First-principles data

Calculations on cubic CTa with r2SCAN meta-GGA yield a bulk modulus of 341 GPa. Measurements on it find a bulk modulus of 283 GPa (rock salt, single crystal, from measured single-crystal elastic constants).
With GFN1-xTB (tight binding), we obtain for 3R-NbSe2 (R3m) (remark: doubtful: it relaxed to a cell whose proportions differ from the given one's by over 8%) a bulk modulus of 62 GPa. Experiment gives NbSe2 (P63/mmc) a bulk modulus of 41 GPa.
Calculations on Ti4CrMoCo2 (Pmma) (2 + 2 superlattice) with MACE-MPA-0 (machine-learned potential) yield a bulk modulus of 160 GPa.
Calculations on Ca₆S₅ (No. 12) with PET-OMAD-S (machine-learned potential) yield a bulk modulus of 51 GPa.
With PET-OMat-S (machine-learned potential), we obtain for TiRhNi4 (F-43m) a bulk modulus of 198 GPa.
With MACE-MPA-0 (machine-learned potential), we obtain for AgBaCa (No. 63) a bulk modulus of 19 GPa.
With PET-OMat-S (machine-learned potential), we obtain for AgAuCe₂Ge₂ (No. 156) (1:1 superlattice) a bulk modulus of 68 GPa.
Calculations on GaLa₃Mg₂ (No. 65) with SevenNet-l3i5 (machine-learned potential) yield a bulk modulus of 38 GPa.
Calculations on Ag₂AlInSe₄ (No. 6) (1:1 superlattice) with PET-OMat-S (machine-learned potential) yield a bulk modulus of 41 GPa.
With PET-OMat-S (machine-learned potential), we obtain for Au₃GaSe₂Te₂ (No. 42) (1:1 superlattice) a bulk modulus of 57 GPa.
Calculations on Ge₃MoSiW (No. 38) (1:1 superlattice) with PET-MAD-S 1.6 (machine-learned potential) yield a bulk modulus of 172 GPa.
Calculations on W4RuRhAg2 (Pmma) (2 + 2 superlattice) with PET-MAD-S 1.6 (machine-learned potential) yield a bulk modulus of 242 GPa.
With PET-OMAD-S (machine-learned potential), we obtain for Zr6CdIn (Pm-3) (1 + 1 superlattice) a bulk modulus of 97 GPa.
Calculations on ScCoB2 (Amm2) with r2SCAN meta-GGA (remark: doubtful: it relaxed to a cell whose proportions differ from the given one's by over 8%) yield a bulk modulus of 151 GPa.
Calculations on BaNbO₆RuSr (No. 166) (2:2 superlattice) with SevenNet-l3i5 (machine-learned potential) yield a bulk modulus of 168 GPa.
Calculations on Cd₂HgMgSe₄ (No. 17) (2:2 superlattice) with PET-OMat-S+D3(BJ) (machine-learned potential) yield a bulk modulus of 49 GPa.